Calculated properties

1. orthorhombic Sb2S3, N atom occupying a S lattice site, Wyckoff position 4c, coordinated by 3 Sb at an average distance of 2.75 Å: HSE06 hybrid DFT (remark: this charge state isn't settled) minimum N–Sb interatomic distance in charge state -1 2.10 Å, off-center distance of the N dopant, charge state -1 0.72 Å